the aqueous reaction H2O2 + Si(OH)3(OBF2) → BF2(OOH) + Si(OH)4, undissociated molecules at 1 mol/L in pure water, no explicit solvent by r²SCAN-D4/SMD//B3LYP-D4 (remark: checked against only a few measurements) => Gibbs energy of reaction at 25 °C 9.9 kJ/mol
process HOCl + Ge(GeH3)4 → HCl + Ge(GeH3)3(OGeH3) in the aqueous phase, purely implicit solvation in pure water, undissociated molecules at 1 M by ωB97M-V/C-PCM//B3LYP-D4 (remark: checked against only a few measurements) => Gibbs energy of reaction at 25 °C -240.5 kJ/mol
aqueous-phase reaction between H2O and Al(NH2)2(NH3)(NHAl(NH2)2(NH3)) producing Al(OH)(NH2)2(NH3) and Al(NH2)3(NH3), purely implicit solvation in pure water, undissociated molecules at 1 M by PBE0-D3(BJ)/SMD//B3LYP-D4 (remark: checked against only a few measurements) => Gibbs energy of reaction at 25 °C -41.9 kJ/mol
[SiH2(OH)(BH3)]⁻ + NH2OH → [BH4]⁻ + SiH2(OH)(ONH2) (in water), purely implicit solvation in pure water, undissociated molecules at 1 M by DLPNO-CCSD(T)/CBS//B3LYP-D4 plus ωB97M-V/SMD solvation (remark: checked against only a few measurements; continuum solvation is poor at so high a charge) => Gibbs energy of reaction at 25 °C -89.8 kJ/mol